Simulation summary

DFT-r2SCAN predicts that CuV4S8 (F-43m) has a bare Drude plasma energy of 1.45 eV, a ħω of the lowest plasmon of 21.33 eV, a solar absorptivity of the opaque material of 62 %, a fraction of daylight transmitted by a 10-nm-thick film of 45 % and a mean imaginary dielectric constant ε₂ due to interband transitions at wavelengths of 800 to 2500 nm of 12.